{"compound": "Sn3Pb3Si2", "space_group": "P3m1", "system": "+1% biaxial strain in the (0001) plane", "method": "r2SCAN", "cell length a [Å]": 4.567, "c-axis length [Å]": 14.95, "mass density [g/cc]": 6.357, "average nearest-neighbor distance ⟨dNN⟩ [Å]": 2.718, "shortest Si–X distance (X in the first shell) [Å]": 2.390, "longest Si bond length in the first coordination shell [Å]": 2.390}